DFT results

HfTi2Al [Cmcm] | r²SCAN | D_calc 6.99 g/cm^3 | E_coh 5.10 eV atom⁻¹ | electronic density of states at the Fermi level N(EF) 0.356 per eV per atom
BeAs2O6 [P4_2/mnm] | r²SCAN | D_calc 5.53 g/cm^3 | energy above the lowest-energy combination of other phases 81 meV atom⁻¹ | E_coh 4.50 eV atom⁻¹
Hf2NiGe2PS [P4/nmm] | r²SCAN | D_calc 9.30 g/cm^3 | energy above the lowest-energy combination of other phases 47 meV atom⁻¹ | E_coh 5.47 eV atom⁻¹ | electronic density of states at the Fermi level N(EF) 0.37 per eV per atom
ordered WTe0.5S1.5 [P6_3/mmc] | r2SCAN+rVV10 | D_calc 8.12 g/cm^3 | energy above the lowest-energy combination of other phases 27 meV atom⁻¹ | E_coh 5.42 eV atom⁻¹
Ta2Pd3Te5 [Pnma] | rev-vdW-DF2 | D_calc 8.95 g/cm^3 | energy above the lowest-energy combination of other phases -4 meV atom⁻¹ | electronic density of states at the Fermi level N(EF) 0.21 per eV per atom
Sc8Al5N4 [P6_3/m] | r²SCAN | D_calc 3.41 g/cm^3 | E_coh 5.26 eV atom⁻¹ | electronic density of states at the Fermi level N(EF) 0.408 per eV per atom
Cu3P [P6_3/mmc] | r2SCAN+rVV10 | D_calc 7.84 g/cm^3 | energy above the lowest-energy combination of other phases 108 meV atom⁻¹ | E_coh 3.97 eV atom⁻¹ | electronic density of states at the Fermi level N(EF) 0.21 per eV per atom; vs experimental value: Cu3P (Cu3As type): density 7.15 g/cm³ (298 K)
irarsite (IrAsS) [P2_13] | r2SCAN+rVV10 | D_calc 10.22 g/cm^3 | energy above the lowest-energy combination of other phases 5 meV atom⁻¹ | E_coh 5.29 eV atom⁻¹; vs experimental value: IrAsS (pyrite type, Pa-3): density 10.23 g/cm³ (298 K, X-ray density)
Hf3NbSi6As2 [C2/m] | r²SCAN | D_calc 7.91 g/cm^3 | E_coh 5.57 eV atom⁻¹ | electronic density of states at the Fermi level N(EF) 0.179 per eV per atom
ZrFe4Si2 [P4_2/mnm], non-spin-polarized | r²SCAN | D_calc 7.19 g/cm^3 | E_coh 4.98 eV atom⁻¹ | electronic density of states at the Fermi level N(EF) 1.251 per eV per atom; vs experimental value: ZrFe4Si2 (P42/mnm): density 6.63 g/cm³
TlSc5O8 [C2/m] | r²SCAN | D_calc 4.83 g/cm^3 | energy above the lowest-energy combination of other phases 119 meV atom⁻¹ | E_coh 6.61 eV atom⁻¹
Zr2GeO2S [P4/nmm] | r²SCAN | D_calc 5.99 g/cm^3 | energy above the lowest-energy combination of other phases 176 meV atom⁻¹ | E_coh 6.33 eV atom⁻¹ | electronic density of states at the Fermi level N(EF) 0.38 per eV per atom